Computed values

1. Mn_4 cluster on Ru(0001) with a 1/4 ML (2×2) O overlayer in hcp hollow sites, most stable configuration found, no reaction with the surface: PBEsol (remark: the same calculation in r2SCAN+rVV10 missed its lab check; a larger cell may hold a lower, longer shape; rests on an intact structure that is metastable against reacting with the surface) binding energy per atom relative to isolated adatoms (positive = bound) 0.40 eV, dissociation energy for loss of one atom as an isolated adatom 0.55 eV, Eb/n relative to isolated gas-phase atoms (positive = bound) 3.89 eV, splitting energy into 2-atom + 2-atom adsorbed clusters 0.70 eV
2. Bi3SbTe6 (space group R-3m, rhombohedral), O interstitial, alloy with ordered site occupancies: DD-RSH-CAM (remark: a charge may not be stable; a lower state may be missing; spin-orbit coupling matters here, and is left out; this method missed its lab check) (2-/0) CTL above the VBM 0.41 eV, (2-/0) CTL below the CBM 0.15 eV
3. ordered ZnSe0.25S0.75 (space group P-43m, cubic), Fe atom occupying a Zn lattice site, alloy with ordered site occupancies: r2SCAN with HSE06 band edges (remark: a further charge may be stable; this method missed its lab check) most positive stable charge state 1 e, lowest stable charge state q -1 e
4. monoclinic HfO2, space group P21/c, doped with yttrium (6.25% of cation sites) and containing 1.56% compensating oxygen vacancies, epitaxially strained to the (001) plane of the polar phase at +2% biaxial strain, in its own lowest-energy orientation, single Hf30Y2O63 SQS: PBEsol (remark: not checked against measurements) ΔE relative to the polar Pca2_1 film -79.8 meV per formula unit